Compound & System & Functional & Remark & Result \\
\hline
amorphous phase of Si₄O₅N₂ & one H2 molecule, at the bottleneck of one simulation cell, within a ring of 7 Si, 3 N and 4 O, centered 2.22 Å from the nearest atom of the unperturbed glass, shortest contact H···O 2.25 Å & r2SCAN on r2SCAN+rVV10 geometries & not checked against measurements; a learned potential made the glass & energy barrier for permeation from the gas phase to the highest saddle point on the most favourable path through the glass 0.34 eV; diffusion barrier (highest point on the lowest-barrier path through the glass, relative to the lowest-energy site) 0.36 eV \\
normal-density SiO₂ continuous random network generated by bond switching & one NH3 molecule & rev-vdW-DF2 on r2SCAN+rVV10 geometries & not checked against measurements; the glass is a bond-switching model; in some cells a lower path may be missing & 5-cell median of the bottleneck energy on the easiest permeation path through the glass, relative to the permeant in vacuum 0.43 eV; median percolation barrier for diffusion through 5 glass cells, each measured from its deepest site 1.12 eV \\
amorphous SiO₂ containing one OH for every six silicon atoms (simulated as Si₃₆O₇₅H₆) & one NH3 molecule, diffusion bottleneck of a single cell, in an Si11O11 ring, centered 2.04 Å from the closest atom of the guest-free glass, closest contact d(H–O) = 2.18 Å & r2SCAN+rVV10 & not checked against measurements; the glass is a bond-switching model; one of the path's saddles is unconfirmed, so the barrier may be too low; a lower path may be missing & energy barrier for permeation from the gas phase to the highest saddle point on the most favourable path through the glass -0.11 eV; diffusion barrier (highest point on the lowest-barrier path through the glass, relative to the lowest-energy site) 0.73 eV; ZPE correction to the activation energy of permeation 0.06 eV \\
a-SiBCN (8 at.% H, Si₂₈B₂₄N₅₄C₈H₁₀ supercell) & one He atom & rev-vdW-DF2 on r2SCAN+rVV10 geometries & not checked against measurements; the glass is a bond-switching model & 5-cell median of the bottleneck energy on the easiest permeation path through the glass, relative to the permeant in vacuum 0.31 eV; median percolation barrier for diffusion through 5 glass cells, each measured from its deepest site 0.37 eV \\
amorphous phase of TiO₂ & one H2O molecule & r2SCAN+rVV10 & not checked against measurements; a learned potential made the glass; for the intact gas, which may also react with the glass; in some cells the gas reacts beyond the saddle, or a lower path may be missing, or the gas only turns or shifts at the saddle & 5-cell median of the bottleneck energy on the easiest permeation path through the glass, relative to the permeant in vacuum 1.40 eV; permeation activation energy EP including zero-point energy (highest point of the easiest path across the glass, gas-phase reference, 5-cell median) 1.53 eV; median percolation barrier for diffusion through 5 glass cells, each measured from its deepest site 2.13 eV; activation energy for diffusion with ZPE correction (peak of the most favourable route through the glass, measured from the lowest-energy site, median across 5 cells) 2.09 eV \\
amorphous BN with sp² bonding & one Xe atom, at the bottleneck found in one amorphous cell, encircled by 8 B and 8 N atoms, centered 2.44 Å from the closest unperturbed network atom, Xe and B making the closest contact at 2.63 Å & r2SCAN on r2SCAN+rVV10 geometries & not checked against measurements; the glass is a bond-switching model & energy barrier for permeation from the gas phase to the highest saddle point on the most favourable path through the glass 3.87 eV; diffusion barrier (highest point on the lowest-barrier path through the glass, relative to the lowest-energy site) 3.04 eV \\
glassy phosphosilicate network of composition Si₃₂P₄O₇₄ with 0.125 P atoms per Si & one He atom, at the bottleneck of one simulation cell, within a ring of 9 Si, 1 P and 10 O, centered 2.21 Å from the nearest atom of the unperturbed glass, shortest contact He···O 2.41 Å & rev-vdW-DF2 on r2SCAN+rVV10 geometries & not checked against measurements; the glass is a bond-switching model & energy barrier for permeation from the gas phase to the highest saddle point on the most favourable path through the glass 0.23 eV; diffusion barrier (highest point on the lowest-barrier path through the glass, relative to the lowest-energy site) 0.31 eV \\
amorphous phase of AlN & one Kr atom, at the bottleneck in one periodic cell, closest contact 2.35 Å between Kr of the gas and Al of the glass, opening centred 1.99 Å from the nearest atom of the undisturbed structure & rev-vdW-DF2 on r2SCAN+rVV10 geometries & not checked against measurements; a learned potential made the glass; bonds of the glass change; a lower path may be missing & energy barrier for permeation from the gas phase to the highest saddle point on the most favourable path through the glass 8.44 eV; diffusion barrier (highest point on the lowest-barrier path through the glass, relative to the lowest-energy site) 4.14 eV \\
borophosphosilicate glass with a 3:2:14 molar ratio of boron to phosphorus to silicon (model composition Si₂₈B₆P₄O₇₅) & one triplet O2 molecule & rev-vdW-DF2 on r2SCAN+rVV10 geometries & not checked against measurements; the glass is a bond-switching model; the search can miss sites where the gas takes an electron or reacts & 5-cell median of the bottleneck energy on the easiest permeation path through the glass, relative to the permeant in vacuum 0.61 eV; median percolation barrier for diffusion through 5 glass cells, each measured from its deepest site 0.81 eV \\
amorphous fluorinated silicon oxide (SiOF) with 7 at.% fluorine (simulation cell Si₃₆F₈O₆₈) & one N2 molecule, diffusion bottleneck of a single cell, in an Si7O7 ring, centered 2.2 Å from the closest atom of the guest-free glass, closest contact d(N–O) = 2.55 Å & r2SCAN on r2SCAN+rVV10 geometries & not checked against measurements; the glass is a bond-switching model & energy barrier for permeation from the gas phase to the highest saddle point on the most favourable path through the glass 0.92 eV; diffusion barrier (highest point on the lowest-barrier path through the glass, relative to the lowest-energy site) 1.00 eV \\
amorphous silicon oxycarbide with 9% C and no H (modelled as Si42C10O64) & one CO2 molecule, at one cell's bottleneck, centred 2.83 Å from the nearest atom of the undisturbed glass, closest contact C to O 2.84 Å & PBE0-D3(BJ) on r2SCAN+rVV10 geometries & not checked against measurements; the glass is a bond-switching model; for the intact gas, which may also react with the glass; one of the path's saddles is unconfirmed, so the barrier may be too low & energy barrier for permeation from the gas phase to the highest saddle point on the most favourable path through the glass -0.25 eV; diffusion barrier (highest point on the lowest-barrier path through the glass, relative to the lowest-energy site) 0.13 eV \\
a-SiOCN (11 at.% H, Si₄₀O₄₀N₁₈C₁₀H₁₄ supercell) & one Xe atom, at the bottleneck of one simulation cell, in a ring of 11 Si, 2 C, 2 N and 7 O atoms, centered 2.32 Å from the nearest atom of the unperturbed glass, shortest contact Xe–H 2.56 Å & rev-vdW-DF2 on r2SCAN+rVV10 geometries & not checked against measurements; the glass is a bond-switching model & energy barrier for permeation from the gas phase to the highest saddle point on the most favourable path through the glass 1.25 eV; diffusion barrier (highest point on the lowest-barrier path through the glass, relative to the lowest-energy site) 1.64 eV \\
methyl-terminated OSG (SiCOH) with Me/Si ≈ 0.67 (Si₂₇C₁₈O₄₅H₅₄ cell) & one H2O molecule, bottleneck of one cell, d(center–nearest atom) = 2.19 Å in the unperturbed host, guest–host d_min = 2.23 Å for H···H & r2SCAN+rVV10 & not checked against measurements; the glass is a bond-switching model; a lower path may be missing; the top is approximate, as no saddle converged & energy barrier for permeation from the gas phase to the highest saddle point on the most favourable path through the glass -0.22 eV; diffusion barrier (highest point on the lowest-barrier path through the glass, relative to the lowest-energy site) 0.29 eV; ZPE correction to the activation energy of permeation 0.03 eV \\
Si₃₂C₁₆O₄₈H₃₂ model of organosilicate glass (SiCOH) in which one bridge in four is CH₂ & one N2 molecule, at the diffusion bottleneck of one supercell, ring containing 9 Si, 3 C and 6 O, centred 0.67 Å from the nearest atom of the undistorted network, closest approach N···H 2.25 Å & r2SCAN on r2SCAN+rVV10 geometries & not checked against measurements; the glass is a bond-switching model & energy barrier for permeation from the gas phase to the highest saddle point on the most favourable path through the glass 1.30 eV; diffusion barrier (highest point on the lowest-barrier path through the glass, relative to the lowest-energy site) 1.36 eV \\
OSG (SiCOH) with one methyl group per three Si atoms (modeled as Si₃₀C₁₀O₅₅H₃₀) & one NH3 molecule, at the bottleneck of one simulation cell, in a ring of 13 Si and 13 O, centered 1.11 Å from the nearest atom of the unperturbed glass, shortest contact H–H 2.08 Å & PBE0-D3(BJ) on r2SCAN+rVV10 geometries & not checked against measurements; the glass is a bond-switching model; a lower path may be missing; the top is approximate, as no saddle converged & energy barrier for permeation from the gas phase to the highest saddle point on the most favourable path through the glass 0.32 eV; diffusion barrier (highest point on the lowest-barrier path through the glass, relative to the lowest-energy site) 0.82 eV \\
amorphous phase of Ta₂O₅ & one H2O molecule, diffusion bottleneck of a single cell, in an Ta6O6 ring, centered 0.98 Å from the closest atom of the guest-free glass, closest contact d(H–O) = 1.75 Å & r2SCAN on r2SCAN+rVV10 geometries & not checked against measurements; a learned potential made the glass; bonds of the glass change; for the intact gas, which may also react with the glass; a lower path may be missing; the top is approximate, as no saddle converged & energy barrier for permeation from the gas phase to the highest saddle point on the most favourable path through the glass 0.83 eV; diffusion barrier (highest point on the lowest-barrier path through the glass, relative to the lowest-energy site) 1.52 eV \\